Calculated properties

compound  space group  functional  remark  result
MgAu3Sn  Pmmn  DFT (r2SCAN)  -  electric field gradient (EFG) Vzz at magnesium nuclei 0.22 ×10²¹ V/m²; asymmetry parameter η of the Mg EFG tensor 0.49; Mg NQCC (absolute value) 1.05 MHz; highest nuclear quadrupole resonance frequency of magnesium 0.301 MHz; electric field gradient (EFG) Vzz at tin nuclei -6.82 ×10²¹ V/m²; asymmetry parameter η of the Sn EFG tensor 0.26
CoVO3  P-1  r²SCAN+U  -  formation energy per atom -2.00 eV per atom
La3ZnIn2  P-3m1  DFT (r2SCAN)  -  average Bader volume of La 26.4 Å^3; average Bader volume of Zn 28.3 Å^3; average Bader volume of In 35.9 Å^3
Tb2Pd2In  P4/mbm  DFT (r2SCAN)  -  average Tb Bader charge 1.55 e; average Pd Bader charge -1.30 e; average In Bader charge -0.49 e
Sr5Ni2Zn5  C2/m  DFT (r2SCAN)  -  resistivity–mean free path product along the worst axis 24.6 ×10⁻¹⁶ Ω m²
Ca2LaZn2  Cmcm  DFT (r2SCAN)  metallic, and in good metals electrons carry most of the heat  K/G 1.76; longitudinal sound velocity vL 3.65 km/s; transverse wave speed cT 2.08 km/s; mean sound speed 2.31 km/s; Debye temperature 225 K; minimal lattice thermal conductivity (k_min) 0.47 W/m-K
SrCeInBr6  P-31c  r²SCAN+U  -  spacing between the uppermost valence band and the next one of like spin 0.00 eV; absolute VBM↑–VBM↓ separation 0.20 eV
BaSnNb2O8  C2/m  DFT (r2SCAN)  -  energy separation between the two highest valence bands 0.07 eV
RuPd2Pt  P4mm  DFT (r2SCAN)  -  elastic stiffness C11 386 GPa; elastic stiffness C12 144 GPa; elastic stiffness C13 186 GPa; elastic stiffness C33 313 GPa; elastic stiffness C44 111 GPa; elastic stiffness C66 86.8 GPa
C14H12Cl4Sn  C2/c  r²SCAN+rVV10  -  average Bader volume of Sn 17.8 Å^3; average Bader volume of C 10.6 Å^3; average Bader volume of H 6.4 Å^3; average Bader volume of Cl 30.9 Å^3
Sr2Cu2Si  C2/c  DFT (r2SCAN)  -  average Bader volume of Sr 20.3 Å^3; average Bader volume of Cu 22.3 Å^3; average Bader volume of Si 28.6 Å^3
LiPdPtGa  I-4m2  DFT (r2SCAN)  -  dNN(Li–Pd) 2.61 angstrom; dNN(Li–Pt) 2.61 angstrom; dNN(Pd–Ga) 2.61 angstrom